Simulation summary

According to HSE06 on r2SCAN geometries, the recoil ejection of HfF from the surface of initially bare amorphous HfO2, then modified (O replaced by 2 F: 7.5 per nm²) (kick along the outward normal to the group HfF as a whole, which has 1 Hf-O and 5 Hf-F bonds to the surface and whose Hf lies 2.21 Å below the highest atom, 1.19 nm² cell at 0 K) (remark: not checked against measurements; a learned potential made the glass) has an energy to remove a neutral HfF fragment to infinity without any relaxation of 22.39 eV.